First-principles data

Task: estimate the PBEsol result for tetragonal Ni8Pt [No. 139] (in the ferromagnetic phase).
Answer: density of states within about 0.4 eV of the Fermi level 1.501 states/eV per atom, spin polarisation near the Fermi level -61.11 % and largest spin moment on one atom 0.686 μB